formula & space group & case & functional & remark & result \\
\hline
the aqueous equilibrium [Ga(H2O)6]³⁺ + C5H7O2⁻ ⇌ [Ga(C5H7O2)(H2O)4]²⁺ + 2 H2O & - & ligand, in any protonation state: acetylacetonate & ωB97M-V/SMD//B3LYP-D4 with 12 explicit outer waters plus a DLPNO-CCSD(T) correction found without them & the same calculation in ωB97M-V/SMD missed its lab check; the method's mean absolute error on like measurements is 2.3 log units & log10 of the stability constant at 25 °C 12.7 \\
V_O + 1H defect complex in a-InGaZnO$_4$ (270 K/ps quench) & - & mean over sites & HISS & a learned potential made the glass; not checked against measurements; leaves out levels buried in the valence band, so may be too shallow; some of its traps are shallow in r2SCAN, and may ionise in a larger cell & E$_{KS}$ − E$_{CBM}$ for the filled defect level, q = -1 -1.37 eV \\
gas-phase reaction HF + Si(OCH3)(OSiH3)3 → Si(OH)(OSiH3)3 + CH3F & - & second reactant: a molecular model of a methoxy group; surface modeled: silica & PW6B95-D3(BJ)//ωB97X-D3(BJ) & not checked against measurements & enthalpy barrier at 298 K with respect to the free reactants on the singlet potential energy surface 251.2 kJ/mol \\
bare Cu(111) & - & N atom (bonded to 2 H and N, and to Cu of the surface) of intact adsorbed MeNHNH2, coverage 1.14 per nm² & RPBE ΔSCF on r2SCAN+rVV10 geometries & not checked against measurements & core-level N 1s binding-energy shift (relative to N bonded to 2 H and N in gaseous MeNHNH2, after adding the adsorbate-free surface's work function) -0.19 eV \\
gas-phase reaction TiEtCl3 → TiEtCl2 + Cl & - & - & ωB97M(2)//PBE0-D3(BJ) & - & BDE at 298 K 416.3 kJ/mol \\
initially clean monoclinic HfO$_2$(-111) with 3.1 O atoms per nm² replaced by S & - & reaction O(surface) + H2S(g) → S(surface) + H2O(g), 1.31 nm² cell & r2SCAN+rVV10 & not checked against measurements & avg. reaction energy, zero to current coverage -0.16 eV; average reaction energy from 1.5 per nm² to this coverage 0.08 eV \\
amorphous TiO2 with 4.1 OH per nm² & - & reaction O-H* + HfCl4 → O-HfCl3* + HCl at a full inhibitor layer of bis(dimethylamino)dimethylsilane (bound by SiMe2(NMe2)2 + H* → SiC4H12N* + C2H7N; 2.0 per nm²), 1.46 nm² cell, gas at 10 Pa & transition-state theory on rev-vdW-DF2//r2SCAN+rVV10 & not checked against measurements; from a constrained structure, not a true saddle; one patch of a glass that a learned potential made; the products lie above the transition state; with estimated vibrations & Arrhenius activation energy for reaction from the adsorbed state (250 °C) 0.47 eV; log10 of the first-order rate constant for reaction of the adsorbed species, in s⁻¹, at 250 °C 8.6; log10 of the reactive sticking probability at 250 °C -1.1 \\
β-Si3N4 & P63/m & Pt on Si's site, net spin 0 μB at charge 0 and 1 μB at charge -1 & DD-r2SCAN & a lower electronic state was found; such values missed their lab check & Franck–Condon relaxation energy in charge state 0 after a vertical transition from charge state -1 0.82 eV; HR factor, q = 0, starting at the q = -1 geometry 27; effective phonon energy at charge 0, 0/-1 configuration coordinate 25 meV; Franck–Condon relaxation energy in charge state -1 after a vertical transition from charge state 0 0.84 eV; HR factor, q = -1, starting at the q = 0 geometry 25; effective phonon energy at charge -1, 0/-1 configuration coordinate 27 meV \\
CH$_2$F⁺ + I + 2e⁻ channel in electron ionization of gaseous CH$_2$FI & - & - & ωB97M-V//ωB97X-D3(BJ) & - & thermochemical threshold E$_{th}$(0 K) 11.15 eV \\
cubic ordered Si$_{0.5}$Ge$_{0.5}$ & F-43m, No. 216 & primary knock-on germanium atom, bonded to 4 Si, 144-atom cell at 0 K, kicked along [0.75 0.4 1], 54° from pointing at a bonded neighbour, on a line that passes 1.3 Å from the Ge atom 3.7 Å ahead, one trajectory after a recoil of 24.8 eV & r2SCAN molecular dynamics & - & t(E$_{pot}$,max) 120.8 fs; PKA displacement at the potential energy maximum 5.81 Å; Ge–Ge distance of closest approach in the simulation cell 1.97 Å; Ge–Si distance of closest approach in the simulation cell 1.91 Å; Si–Si distance of closest approach in the simulation cell 2.13 Å \\
bare Ru(0001) surface & - & intact adsorbed SiH3, coverage 0.99 per nm² & r2SCAN on r2SCAN+rVV10 geometries & at best metastable, as a reacted form is lower & work function of the adsorbate-covered surface 4.95 eV \\
gas-phase reaction GeCl2(py) → GeCl2 + pyridine & - & py: pyridine & ωB97M(2)//PBE0-D3(BJ) & not checked against measurements & BDE at 298 K 97.8 kJ/mol \\
gaseous gallium triiodide (GaI3) & - & Ga atom (bonded to 3 I), isolated molecule & RPBE ΔSCF on r2SCAN+rVV10 geometries & its lab check passed, but lacked some of these elements & Ga 2p3/2 binding energy minus that of Ga bonded to 3 C in gaseous trimethylgallium 1.85 eV \\
Ge-I & - & substitutional hydrogen atom, charge -3, H relaxed off the site, like an interstitial beside a vacancy & DFT (r2SCAN) & rough, as its electronic state depends on the k-points & distance of the hydrogen atom from its nominal lattice position 1.02 Å \\
ZrO$_2$(-111) (monoclinic, fluorinated surface, 18.0 F/nm²) & - & ligand transfer F* + Si(CH3)4 → CH3* + SiF(CH3)3, which hands CH3 to a top Zr atom (originally bonded to 5 F and 3 O), 1.33 nm² cell & RPBE//r2SCAN+rVV10 & r2SCAN+rVV10 missed its lab check on barriers; a higher saddle may lie on the way; a lower path may exist; other bonds change too; the product has a lower form; the starting site has a lower form; the surface is metastable, as it has a lower form & effective activation energy E$_a$,eff (largest uphill climb from any state to a later one, desorption included) 2.87 eV \\
gas-phase DEA channel SiH(NH$_2$)$_2$ + e⁻ → SiH(NH$_2$) + NH$_2$⁻ & - & - & r2SCAN-D4//ωB97X-D3(BJ) & not checked against measurements & thermochemical threshold E$_{th}$(0 K) 2.37 eV \\
the reactant complex of the gas-phase oxidative addition CoCp(CO) + SiH2Cl2 → Co(SiH2Cl)CpCl(CO) & - & triplet & ωB97M-V//ωB97X-D3(BJ) (ωB97X-V for some structures) & not checked against measurements & 298 K enthalpy referenced to the isolated reactants -16.9 kJ/mol \\
bare TiN(100) surface & - & reaction [C6H5S]* + Ru(EtCp)2 → EtCp* + [C6H5S]Ru(EtCp) (Ru(EtCp)2 = bis(ethylcyclopentadienyl)ruthenium) at a full inhibitor layer of benzenethiol (bound by PhSH → C6H5S* + ½ H2; 2.8 per nm²), less one molecule per cell,, 1.78 nm² cell, gas at 10 Pa & transition-state theory on rev-vdW-DF2//r2SCAN+rVV10 & not checked against measurements; a lower path may exist; from a constrained structure, not a true saddle; with estimated vibrations & log10 of the reactive sticking probability at 250 °C -28.3 \\
1T-TiS$_2$ monolayer, free-standing, with adjacent upper-face and lower-face S vacancies at minimum separation and one Au atom & - & - & r2SCAN+rVV10 & not checked against measurements; the empty opening is metastable; leaving the opening costs more & through-sheet diffusion barrier from where the atom lands 1.41 eV \\
monoclinic WO$_3$ & P2$_1$/c, No. 14 & substitutional zirconium impurity at the tungsten site & r2SCAN with HSE06 band edges & such peaks were too low in GaN & emission maximum assuming radiative electron capture by a center of charge -1 0.93 eV \\
BCl$_2$(ads) → BCl(ads) + Cl(ads) on the Mo(110) surface & - & - & optB88-vdW//rev-vdW-DF2 & the same calculation in rev-vdW-DF2 missed its lab check & energy barrier for the surface reaction from the adsorbed initial state 0.05 eV \\
Co(CO)$_3$(NO) on clean RuAl(110) & - & coverage 1.00 per nm², reacted: split into CoC2NO3 (on Al and Ru) and CO (on Ru), 1 Co-C bond opened & r2SCAN+rVV10 & this method missed its lab check; other products may be lower & reactive adsorption energy from the gas (negative if exothermic) -4.69 eV \\
cubic RhAl & Pm-3m, No. 221 & free-standing (110) slab, 0.63 nm thick,, 3 atomic layers, 300 K, current along [1-10] & DFT (r2SCAN) & not checked against measurements & Sharvin conductance per unit width with E$_F$ shifted by -0.2 eV 4.55 G₀/nm; Sharvin conductance per unit width with E$_F$ shifted by -0.1 eV 5.04 G₀/nm; Sharvin conductance per unit width with E$_F$ shifted by +0.1 eV 5.82 G₀/nm; Sharvin conductance per unit width with E$_F$ shifted by +0.2 eV 6.74 G₀/nm \\
polar orthorhombic Hf$_{0.5}$Zr$_{0.5}$O$_2$ (space group 29) with a cation-site Si fraction of 6.25% & - & (001) film at -2% biaxial strain, one quasi-random Hf15Zr15Si2O64 cell & HSE06 on r2SCAN+rVV10 geometries & not checked against measurements & calculated E$_{gap}$ (counting any defect levels) 5.5 eV \\
surface reaction CH$_3$NH_ads → CH$_3$_ads + NH_ads at the Co/Si-terminated (100) surface of CoSi & - & - & harmonic transition-state theory on RPBE//rev-vdW-DF2 & - & base-10 logarithm of the forward reaction rate constant in s⁻¹ at 200 °C -6.3; base-10 logarithm of the forward reaction rate constant in s⁻¹ at 300 °C -2.8; base-10 logarithm of the forward reaction rate constant in s⁻¹ at 400 °C -0.4; log₁₀(k_−1/s⁻¹), reverse step, per site with θ = 1 for each reacting adsorbate, T = 300 °C -0.8 \\
cubic Ir & Fm-3m, No. 225 & free-standing (110) slab, 2.32 nm thick,, 17 atomic layers & PBEsol + non-self-consistent spin-orbit coupling on rescaled r2SCAN geometries & - & g(E$_F$), electronic density of states per atom at the Fermi level 1.09 states/(eV atom) \\
cubic BN & F-43m, No. 216 & substitutional germanium impurity at the boron site, charge +1, no free-carrier scattering, 1e20 defects/cm³ & r2SCAN + T-matrix and Boltzmann transport & this method missed its lab check on dopants that give free carriers & average phonon-defect scattering rate at 3 THz due to the mass difference only 0.69 ns⁻¹; average phonon-defect scattering rate at 4 THz due to the mass difference only 2.8 ns⁻¹; average phonon-defect scattering rate at 6 THz due to the mass difference only 35 ns⁻¹; average phonon-defect scattering rate at 8 THz due to the mass difference only 450 ns⁻¹; average phonon-defect scattering rate at 12 THz due to the mass difference only 100 ns⁻¹; average phonon-defect scattering rate at 16 THz due to the mass difference only 64 ns⁻¹ \\
gaseous WF3Cl3 & - & name: trichlorotrifluorotungsten & CCSD(T)//ωB97X-D3(BJ) & not checked against measurements & ionisation energy (vertical) 11.74 eV; adiabatic ionization energy 10.85 eV; vertical electron affinity (VEA) 3.72 eV; EA_adiab 4.03 eV; negative-ion vertical detachment energy 4.24 eV \\
oxygen vacancy in amorphous In–Ga–O (In:Ga = 1:1) & - & mean over samples & HISS + transition-state theory with r2SCAN prefactors & a learned potential made the glass; not checked against measurements & log10 of the defect diffusion coefficient in cm²/s at 100 °C, with the Fermi level at the CBM and trapping at charge 0 -25.4; log10 of the defect diffusion coefficient in cm²/s at 200 °C, with the Fermi level at the CBM and trapping at charge 0 -20.3; log10 of the defect diffusion coefficient in cm²/s at 300 °C, with the Fermi level at the CBM and trapping at charge 0 -16.9; log10 of the defect diffusion coefficient in cm²/s at 400 °C, with the Fermi level at the CBM and trapping at charge 0 -14.6 \\
Si(100)-(2×1), with one H on each dimer atom, then modified (H replaced by F: 6.8 per nm²) & - & recoil ejection of F from the surface, kick along the outward normal to the F atom, which has 1 F-Si bond to the surface and is outermost, 1.18 nm² cell at 0 K & RPBE on r2SCAN geometries & the same calculation in r2SCAN missed its lab check on differences between elements' cohesive energies & E$_{removal}$ (neutral F to infinite separation, unrelaxed) 5.50 eV \\
hydroxylated α-Al$_2$O$_3$(0001) slab carrying 15.3 bridging OH groups per square nanometer of surface & - & Hf atom (in C3H8HfN; bonded to N, and to 3 O of the surface) of the adsorbed product of the step O-H* + (O)2Hf(NEtMe)2* → (O)3Hf(NEtMe)* + HNEtMe (earlier: Hf(NEtMe)4 binds at O-H and loses NEtMe as HNEtMe, then the grafted group loses NEtMe as HNEtMe to another O-H), coverage 0.73 per nm² & HSE06 ΔSCF on r2SCAN+rVV10 geometries & not checked against measurements; the product may have lower forms; less sure for a transition metal in a compound & Hf 4f7/2 core-level shift with respect to Hf bound to 4 N in gas-phase TEMAH -0.54 eV \\
gaseous Sb(NMe2)3 & - & name: tris(dimethylamido)antimony & PBE0-D3(BJ)//ωB97X-D3(BJ) & not checked against measurements; the ion is at best metastable & EA_adiab -0.21 eV; negative-ion vertical detachment energy 0.75 eV \\